First-principles data

Task: estimate the ωB97X-D3(BJ) result for gaseous In(C5Me5)Me (name: methyl(pentamethylcyclopentadienyl)indium).
Answer: length of the shortest bond between central In and ligand C 2.228 angstrom, longest In–C distance from the central atom to a ligand 2.662 angstrom and C-In-C5Me5 angle 110 degrees

Task: estimate the ωB97X-D3(BJ) result for gaseous In(allyl)2 (name: bis(allyl)indium).
Answer: length of the shortest bond between central In and ligand C 2.232 angstrom, longest In–C distance from the central atom to a ligand 3.644 angstrom and allyl-In-allyl angle 94 degrees

Q: What does ωB97X-D3(BJ) give for gaseous InMe3(OMe2)⁺ (doublet, cation of: (dimethyl ether)trimethylindium)?
A: The length of the shortest bond between central In and ligand C is 2.104 angstrom, the longest In–C distance from the central atom to a ligand is 2.614 angstrom, the d(In–O) is 2.270 angstrom, the min ∠C-In-C is 96 °, the widest angle at indium between two In–C bonds is 155 ° and the minimum C-In-O angle is 90 °.

Task: estimate the ωB97X-D3(BJ) result for gaseous InMe2Et (name: ethyldimethylindium).
Answer: length of the shortest bond between central In and ligand C 2.153 angstrom, longest In–C distance from the central atom to a ligand 2.159 angstrom, min ∠C-In-C 119 ° and widest angle at indium between two In–C bonds 121 °

Q: What does ωB97X-D3(BJ) give for gaseous InMe(iPr)⁺ (singlet, cation of: isopropyl(methyl)indium)?
A: The length of the shortest bond between central In and ligand C is 2.088 angstrom, the longest In–C distance from the central atom to a ligand is 2.120 angstrom and the C-In-C bond angle is 179 °.

Q: What does PBE0-D3(BJ) give for gaseous In(allyl)Me2?
A: The closest In-C separation between the central atom and its ligands is 2.158 angstrom, the longest indium-carbon distance from centre to ligand is 3.384 angstrom, the IAO partial charge of the central In atom is 0.98 e and the net Bader charge on the In center is 1.23 e.

Task: estimate the ωB97X-D3(BJ) result for gaseous InMe2(CH2tBu)⁻ (doublet, anion of: dimethyl(neopentyl)indium).
Answer: length of the shortest bond between central In and ligand C 2.230 angstrom, longest In–C distance from the central atom to a ligand 2.241 angstrom, min ∠C-In-C 107 ° and widest angle at indium between two In–C bonds 114 °

Task: estimate the ωB97X-D3(BJ) result for gaseous InMe(CF3)⁻ (singlet, anion of: methyl(trifluoromethyl)indium).
Answer: length of the shortest bond between central In and ligand C 2.264 angstrom, longest In–C distance from the central atom to a ligand 2.394 angstrom and C-In-C bond angle 89 °

Task: estimate the ωB97X-D3(BJ) result for gaseous InMe2(hfac)⁺ (doublet, cation of: (hexafluoroacetylacetonato)dimethylindium).
Answer: length of the shortest bond between central In and ligand C 2.102 angstrom, longest In–C distance from the central atom to a ligand 2.476 angstrom, In(center)–O(ligand) distance 2.074 angstrom, C-In-C bond angle 106 °, minimum C-In-O angle 94 ° and maximum bond angle θ(C-In-O) 133 °

Task: estimate the ωB97X-D3(BJ) result for gaseous InMe(nBu)⁻ (singlet, anion of: butyl(methyl)indium).
Answer: length of the shortest bond between central In and ligand C 2.292 angstrom, longest In–C distance from the central atom to a ligand 2.298 angstrom and C-In-C bond angle 94 °

Task: estimate the ωB97X-D3(BJ) result for gaseous InMe(dmp) (name: (3-dimethylaminopropyl)(methyl)indium).
Answer: length of the shortest bond between central In and ligand C 2.189 angstrom, longest In–C distance from the central atom to a ligand 2.204 angstrom, d(In–N) 2.423 angstrom, C-In-C bond angle 117 °, minimum C-In-N angle 81 ° and maximum bond angle θ(C-In-N) 99 °

Task: estimate the ωB97X-D3(BJ) result for gaseous InMe2(AsH3)⁻ (singlet, anion of: (arsine)dimethylindium).
Answer: length of the shortest bond between central In and ligand C 2.287 angstrom, longest In–C distance from the central atom to a ligand 2.297 angstrom, d(In–As) 3.627 angstrom, minimum As-In-C angle 65 °, maximum bond angle θ(As-In-C) 88 ° and C-In-C bond angle 94 °